DFT results

DFT-r2SCAN predicts that Mg4RhAg3 [P4/mmm, No. 123] has an energy of formation of -0.29 eV per atom.

r²SCAN+U gives FeSnF6 [P-1, No. 2] an energy of formation of -2.68 eV per atom.

DFT-r2SCAN gives beta-GaS [P63/mmc] an energy of formation of -0.78 eV per atom. In the lab, it shows a formation enthalpy of -46.4 kcal/mol (298 K, combustion calorimetry).

DFT-r2SCAN predicts that Ga15SbTe8Se32 [I-4, No. 82] has an energy of formation of -0.47 eV per atom.